DFT results

1. Q³ α-cristobalite SiO2(101) surface (4.9 SiOH nm⁻²), band of the O-H stretch of OH bonded to Si (one mode per cell) at the reacting site after the step O-HfI3* + H2S → O-HfI2(SH)* + HI (earlier: HfI4 binds at O-H and loses I as HI), computational cell 1.6 nm² in area: r²SCAN+rVV10 (remark: not checked against measurements; the product may have lower forms) IR intensity per cell with the field normal to the surface 3.5 km/mol
2. hydroxylated (0001) surface of hexagonal La2O3 with 10.0 OH groups per square nanometer, band of the O-H stretch of weakly hydrogen-bonded OH bonded to three La (the higher in wavenumber of 2 such; 2 modes per cell) at the reacting site before the step O-H* + MoO2Cl2 → O-MoO2Cl* + HCl, computational cell 1.2 nm² in area: DFT-PBEsol (remark: not checked against measurements; one of several forms of this termination; rough, from few k-points) in-plane IR intensity per cell (x + y) 460 km/mol
3. a-InGaZnO4 surface at a coverage of 6.9 OH/nm², band of the bend of OH bonded to Ga and In (the lower in wavenumber of 2 such; one mode per cell) at the reacting site before the step O-H* + O-SiH3* → (O)2SiH2* + H2 (earlier: SiH3(NiPr2) binds at O-H and loses NiPr2 as HNiPr2), computational cell 1.2 nm² in area: r²SCAN+rVV10 (remark: not checked against measurements; one small patch, and a learned potential made the glass; less sure, as it couples to atoms that were held) IR intensity per cell with the field normal to the surface 9.4 km/mol
4. hydroxylated α-Al2O3(0001) surface with 15.3 bridging OH groups per nm², band of the wag of SiH2 bonded to Cl and O (mixed with the scissor of SiH2 bonded to Cl and O; one mode per cell) at the reacting site after the step O-H* + SiH2Cl2 → O-SiH2Cl* + HCl, computational cell 1.4 nm² in area: rev-vdW-DF2 (remark: not checked against measurements; the product may have lower forms) IR intensity per cell with the field normal to the surface 11 km/mol
5. hydroxylated (-111) face of monoclinic-phase HfO2 with singly coordinated OH at 2.3 nm⁻² and bridging OH at 2.3 nm⁻², band of the bend of OH bonded to two Hf (the 3rd highest in wavenumber of 3 such; one mode per cell) at the reacting site before the step O-H* + O-HfCl3* → (O)2HfCl2* + HCl (earlier: HfCl4 binds at O-H and loses Cl as HCl), computational cell 1.3 nm² in area: r²SCAN+rVV10 (remark: not checked against measurements) IR intensity per cell with the field normal to the surface 73 km/mol
6. O/Ir(111) at θ = 1/4 ML, fcc hollow sites, (2×2), band of the bend of CH bonded to two C and Ru (mixed with the skeletal bend at CH bonded to two C and Ru; the 6th highest in wavenumber of 7 such; 11 modes per cell) at the reacting site after the step RuCp2 → C10H9Ru* + H* (RuCp2 dissociates at a C-H bond of a ring), computational cell 1.0 nm² in area: r²SCAN+rVV10 (remark: not checked against measurements; the product may have lower forms) IR intensity per cell with the field normal to the surface 12 km/mol
7. otherwise H-passivated (110) surface of Si, band of the twist of BH2 bonded to two Ge (mixed with the wag of H bonded to B and Ge; one mode per cell) at the reacting site after the step B2H6(g) → BH3* + BH3(g) (at two bonded surface atoms (bare Ge and bare Ge)), computational cell 1.3 nm² in area: rev-vdW-DF2 (remark: not checked against measurements; the product may have lower forms) IR intensity per cell with the field normal to the surface 1.6 km/mol
8. (0001) surface of β-Si3N4 bearing 6.0 NH2 and 6.0 NH per square nanometer, band of the symmetric C-H stretch of CH3 bonded to N (mixed with the C-H stretch of CH3 bonded to N; 2 modes per cell) at the reacting site after the step N-H* + Mo(NtBu)2(NMe2)2 → N-Mo(NtBu)2(NMe2)* + HNMe2, computational cell 1.5 nm² in area: DFT-PBEsol (remark: not checked against measurements; the product may have lower forms; rough, from few k-points) in-plane IR intensity per cell (x + y) 200 km/mol